Calculated properties

orthorhombic BaSi (Cmcm) by rSCAN (remark: doubtful) -> Fermi velocity averaged over the Fermi surface 3.065 10⁵ m/s
2H-SnS₂ (P-3m1), ultrathin sheet, 4 layers thick by LDA (VWN) -> directional harmonic mean hole mass ⟨1/mh*⟩⁻¹ 1.878 m0
monoclinic ordered Zr₀.₂₅Ti₀.₇₅Si (Pm), neutral zirconium vacancy, 32-atom supercell, referenced to the pure elements by DFT (LDA) (remark: doubtful: it includes the strain energy of another functional's geometry) -> E_form 4.25 eV
monoclinic Bi₂Sb₂SSe₅ (Pm) by r2SCAN+D4 -> electron effective mass m* 0.19 m0